DFT results

Formula; Symmetry; System; Theory; Remark; Result
monoclinic AlGa3S4Se2; Cm, No. 8; -; PET-OMat-S (machine-learned potential); -; "shear modulus (Hill average) 18.55 GPa; Young's modulus (Hill average) 44.97 GPa; highest zone-centre vibration of the computed cell 441.1 cm⁻¹; energy of mixing from Ga2S2Se and Al2S2Se in the I41md structure 0.952 meV/atom; Poisson's ratio (Hill average) 0.212; longitudinal speed of sound in a polycrystal 3.880 km/s"
CoS2Cl2; C2/m; (001) surface, 7.0 Å film; r2SCAN+rVV10; doubtful: a missing or small moment may come from starting with too little spin, or none; work function 6.1 eV
Ta2MoAlN2; P4/nmm; neutral Mo-on-Ta antisite (site 1 of 2), 48-atom cell; HSE; -; density of states within about 0.4 eV of the Fermi level 0.243 states/eV per atom
Ca2Mg3Zn; R-3m; Sn substituting for Zn, 1 in 4; LDA; -; density of states within about 0.4 eV of the Fermi level 0.619 states/eV per atom
tetragonal Nb4RhPt3; P4/mmm, No. 123; -; PET-OMAD-S (machine-learned potential); -; lowest optical phonon at the zone centre (negative if imaginary) 57.19 cm⁻¹
(1 1 0) cubic WCrFeAl surface; F-43m, No. 216; d_slab = 4.1 Å; HSEsol; doubtful: it includes the strain energy of another functional's geometry; surface energy 2.0 J/m2
orthorhombic K2CrOF5; Cmcm, No. 63; substitutional sulfur impurity at the fluorine site (SF) (site 2 of 3), doped with 5% sulfur; HSE; -; "computed widest gap near the Fermi level 2.304 eV; computed gap between filled and empty levels 2.304 eV; net spin moment of the cell 5 μB; largest spin moment on one atom 2.517 μB"
trigonal Ba3SrNb2O9; P-3m1, No. 164; substitutional rhenium impurity at the niobium site (ReNb), doped with 25% rhenium; r2SCAN+rVV10; -; net spin moment of the cell 2 μB